## Hg3ZnS3Te (space group R3m, rhombohedral)
PET-OMAD-S (machine-learned potential) results
atomic volume: 25.7 Å^3/atom